According to HSE06, InB$_3$P$_4$ (R3m, #160) (at a pressure of 10 GPa) has an average volume per atom of 13.3 Å³ per atom.
At the WC level, Y$_3$GeTe$_2$ (P$\bar{3}$m1, #164) shows a density of states N(E) averaged over approximately E$_F$ ± 0.2 eV of 0.329 states/eV per atom.
At the EAM (force field) level, Au$_4$Al$_3$ (I4/mmm, #139) (remark: doubtful: it relaxed to a cell whose proportions differ from the given one's by over 8%; without LO-TO splitting) shows an ω$_{max}$(Γ) of 217 cm^-1.
According to r2SCAN, Au$_2$HPS$_4$ (P1, #1) (+3% (001) biaxial strain, out-of-plane dimension fixed) has a static dielectric constant κ of 5.1.